{"compound": "BaCoTe2O8(100)", "space_group": "C2/m", "system": "12.7 Å slab", "method": "HISS", "net magnetic moment [μB per atom]": 0.25}